Computed values

TaSmN2 in Pnma, No. 62 by DFT-r2SCAN -> bulk elastic modulus 227 GPa
CoYSi2 in Cmcm, No. 63 by phonons alone in PBEsol, at 300 K -> electron mean free path λ (300 K) 5.4 nm
Rh2Ca5 in C2/c, No. 15 by DFT-r2SCAN -> density 3.43 g/cc, formation energy ΔE_cp relative to the most competing phases -17 meV/atom, cohesive energy 3.38 eV per atom, Fermi-level density of states 0.49 per eV per atom
λ-LaBO3, temperature: 600, carriers: electrons, doping: 19 by DFT-r2SCAN -> second-best-axis μ_n at 600 K computed with AMSET 0.0 cm²/Vs, Fröhlich scattering fraction for electrons in the impurity-free crystal at 600 K 83 %, electron POP scattering rate at 600 K (undoped crystal) 1050.6 per ps, AMSET-calculated mobility at 600 K for an electron concentration of 10¹⁹ cm⁻³ 0.0 cm²/Vs, electrical conductivity σ calculated with AMSET for 10¹⁹ cm⁻³ electron doping at 600 K 0.00 S/cm, maximum n-type power factor along the best axis at 600 K (AMSET) 0.5 μW/(cm K²)
ZnPtY4 in F-43m, No. 216 by DFT-r2SCAN -> calculated band gap 0.00 eV
Hf6C5N in C2/m, No. 12 by DFT-r2SCAN -> principal plasma energy ratio ħω_p,mid/ħω_p,max 0.98, solar absorptance α_s (flat surface) 56 %, light transmittance τ_v of a layer of thickness 200 nm under daylight illumination 0.00 %, quasi-static Q_LSPR (−ε_1/ε_2) at 555 nm 0.00, reflectivity at 555 nm 39 %, polarization contrast in reflectance at 555 nm 0 points
V3Fe2CuO12 in P-1, No. 2 by r2SCAN+U -> density 3.73 g/cc, formation energy ΔE_cp relative to the most competing phases 31 meV/atom
Nb2C in Pnma, No. 62 by DFT-r2SCAN -> density 7.78 g/cc, formation energy ΔE_cp relative to the most competing phases -65 meV/atom, cohesive energy 7.40 eV per atom, Fermi-level density of states 0.20 per eV per atom; vs lab value: Nb2C (L'3 type, P63/mmc): density 7.791 g/cm³ (X-ray density); Nb2C (hexagonal, P63/mmc): cohesive energy 8.1 eV per atom (atomization energy from thermochemical data at 298 K)